Calculated properties

| Formula | System | Functional | Remark | Initial-state Ga 1s binding-energy shift (relative to its element's mean in the defect-free film) [eV] | Initial-state Ga 1s binding-energy shift (relative to the same atom without the defect) [eV] |
|---|---|---|---|---|---|
| a-InGaZnO₄ at a low density of 4.75 g/cm³ | Ga atom (bonded to 4 O; 3.32 Å from the defect) at interstitial H (charge +1; as a hydroxyl; nearest metals Ga at 2.4 Å, In at 2.6 Å, Zn at 2.8 Å, Ga at 3.2 Å and Zn at 3.3 Å) | r²SCAN | not checked against measurements; a learned potential made the glass; without the cell's charged background, about 0.2 eV higher per unit of positive charge; with the core hole its sign may differ | 0.35 | 0.37 |